First-principles data

When the point defect Va_{Bi} in tetragonal scheelite BVO (No. 88) is calculated with r2SCAN with HSE06 band edges, the unpaired electron count at charge +1 is 2. We ran r2SCAN with HSE06 band edges on the point defect Va_{O} in scheelite-type yttrium orthovanadate and found that its unpaired electron count at charge 0 is 2. We ran r2SCAN+rVV10 with HSE06 band edges on C on O's site in Ba3Sb2O (Pbam) (remark: further charges may be stable) and found that its unpaired electron count at charge 0 is 2. We ran r2SCAN with HSE06 band edges on the point defect Si_{i} in chalcopyrite zinc silicon phosphide and found that its unpaired electron count at charge +4 is 0.00 and its unpaired electron count at charge +3 is 1. We ran r2SCAN with HSE06 band edges on O vacancy in Ba2Nb2O7 (Cmc21) (site 4a at 0 0.3 0.21) (remark: further charges may be stable) and found that its unpaired electron count at charge 0 is 2. When the point defect N_{Bi} in half-Heusler BiNiSc is calculated with r2SCAN with HSE06 band edges (remark: further charges may be stable), the unpaired electron count at charge -1 is 1 and the unpaired electron count at charge -2 is 0.00. When O on P's site in MnP4 (Cc) (site 4a at 0.2 0.25 0.44) is calculated with r2SCAN with HSE06 band edges, the unpaired electron count at charge +1 is 2. We ran r2SCAN+rVV10 with HSE06 band edges on the point defect v_{Ge} in GeInLaS4 (No. 4) and found that its unpaired electron count at charge +1 is 1.